Calculated properties

Cs2SeBr4Cl2 in I4/mmm by r2SCAN+rVV10 → occupied Cl 3p band center relative to the valence band maximum -1.80 eV
NH4Li(H2PO4)2 in P21/c by r2SCAN+rVV10 → elastic stiffness constant C44 18.4 GPa, elastic stiffness constant C55 9.4 GPa, elastic stiffness constant C66 18.1 GPa, elastic stiffness constant C15 8.3 GPa, elastic stiffness constant C25 -5.1 GPa, elastic stiffness constant C35 -5.1 GPa